With r2SCAN, we obtain for Si (Fd-3m) doped with 1.56 at.% substitutional Cd (7.7×10²⁰ cm⁻³) (periodic dopants in charge state q = 0, undoped lattice parameters from r2SCAN, w/o SOC) (remark: not checked against measurements; its carriers are neither clearly free nor bound) an energy shift of the bottom of the conduction band on doping, with the cores of the host atoms lined up of 0.076 eV, a CBM spectral weight of 97 %, a CBM weight on Cd of 1.4 % and a minority-spin CBM minus majority-spin CBM of 0.014 eV.
Calculations on Ge-doped AlP (F-43m, 7.6×10²⁰ cm⁻³, 3.12% of P sites substituted) (periodic doping, neutral charge state, lattice vectors held at pristine r2SCAN values, -43m symmetry at the dopant, SOC off) with r2SCAN (remark: not checked against measurements; another form is close in energy, and other methods may prefer it; its carriers are neither clearly free nor bound) yield an energy shift of the bottom of the conduction band on doping, with the cores of the host atoms lined up of 0.033 eV, a CBM spectral weight of 99 %, a CBM weight on Ge of 1.2 % and a minority-spin CBM minus majority-spin CBM of 0.008 eV.
With HSE06 on r2SCAN geometries, we obtain for 3C-SiC (F-43m) with Tl on 3.12% of the Si sites (1.5×10²¹ cm⁻³) (periodic array of neutral dopants, at the undoped r2SCAN lattice, no spin-orbit coupling) (remark: not checked against measurements; its carriers are neither clearly free nor bound) an energy shift of the bottom of the conduction band on doping, with the cores of the host atoms lined up of 0.154 eV, a CBM spectral weight of 94 %, a CBM weight on Tl of 3.1 % and a minority-spin CBM minus majority-spin CBM of 0.009 eV.
With HSE06 on r2SCAN geometries, we obtain for zinc-blende SiC (3C, F-43m) with 3.12% Cd substitution on the Si sublattice (1.5×10²¹ dopants/cm³) (periodic dopants in charge state q = 0, undoped lattice parameters from r2SCAN, w/o SOC) (remark: not checked against measurements) an energy shift of the bottom of the conduction band on doping, with the cores of the host atoms lined up of 0.181 eV, a CBM spectral weight of 92 %, a CBM weight on Cd of 3.6 % and a minority-spin CBM minus majority-spin CBM of 0.022 eV.